Calculated properties

- mitrofanovite Pt$_{3}$Te$_{4}$ in R-3m, #166, point defect $\mathrm{Li_{Pt}}$ (next to 3 Pt and 3 Te), 1-in-12 replacement: r²SCAN substitution energy 0.72 eV
- MgRu$_{2}$Ge$_{2}$ in I4/mmm, #139, point defect $\mathrm{Mn_{Ru}}$, 1-in-10 replacement: r²SCAN+rVV10 (remark: doubtful: it includes the strain energy of another functional's geometry) substitution energy 0.42 eV
- rhombohedral Sb$_{2}$Te$_{3}$, point defect $\mathrm{Cr_{Sb}}$, 1-in-14 replacement: r²SCAN+rVV10 substitution energy -0.56 eV
- BeAg2SnTe4 in I-42m, Pb substituting for Ag, 1 in 8: SevenNet-l3i5 (machine-learned potential) substitution energy -0.14 eV
- chalcopyrite ZnGeAs$_{2}$ in I-42d, #122, point defect $\mathrm{Re_{Zn}}$, 1-in-8 replacement: r²SCAN substitution energy 2.79 eV
- La2CuSbS5 in Ima2, Bi substituting for Sb, 1 in 4: HSE06 substitution energy 0.05 eV
- MgTe in R3m, #160, point defect $\mathrm{Bi_{Te}}$ (site 1 of 3), 1-in-21 replacement: PET-OMat-S+D3(BJ) (machine-learned potential) substitution energy 2.28 eV
- Mg$_{2}$Sc$_{2}$Ir$_{4}$B in I4/mmm, #139, point defect $\mathrm{N_{B}}$, 1-in-4 replacement: r²SCAN substitution energy 1.65 eV
- LuVO$_{4}$ in C2/c, #15, point defect $\mathrm{Sn_{Lu}}$, 1-in-4 replacement: HSE06 (remark: doubtful: it includes the strain energy of another functional's geometry) substitution energy 7.68 eV
- MoSi2-type Au2Al in I4/mmm, Pt substituting for Al, 1 in 9: MACE-MPA-0 (machine-learned potential) substitution energy 0.82 eV
- TiAuAl in F-43m, #216, point defect $\mathrm{Pb_{Al}}$, 1-in-8 replacement: r²SCAN+rVV10 substitution energy 1.48 eV
- TiPd$_{2}$ in I4/mmm, #139, point defect $\mathrm{Hf_{Ti}}$, 1-in-9 replacement: PET-OMAD-S (machine-learned potential) substitution energy -0.38 eV
- Pd$_{3}$NiSe$_{8}$ in C2/m, #12, point defect $\mathrm{S_{Se}}$ (site 2 of 3), 1-in-24 replacement: OFR2 (remark: doubtful: it includes the strain energy of another functional's geometry) substitution energy 0.05 eV
- HgZn3O4 in Pmn21, Se substituting for O (site 2 of 3), 1 in 16: HSE06 (remark: doubtful: it includes the strain energy of another functional's geometry) substitution energy 1.71 eV
- ordered ZnSnP$_{1.5}$Sb$_{0.5}$ in C2, #5, point defect $\mathrm{Se_{Sb}}$, 1-in-4 replacement: SOGGA11 (remark: doubtful: it includes the strain energy of another functional's geometry) substitution energy -0.25 eV
- Ru$_{2}$IrCo$_{3}$ in Amm2, #38, point defect $\mathrm{In_{Ru}}$ (site 1 of 2), 1-in-12 replacement: BEEF-vdW (remark: doubtful: it includes the strain energy of another functional's geometry) substitution energy 0.54 eV